the (-111) surface of monoclinic HfO2, bare at first, then loaded with 10.7 HF per nm² (1.31 nm² cell) was studied in rev-vdW-DF2//r2SCAN+rVV10 (remark: a rebuilt layer, which a real surface needn't reach), where its vacuum level shift relative to the unmodified surface, referenced to the electrostatic potential deep in the slab equals 0.45 eV.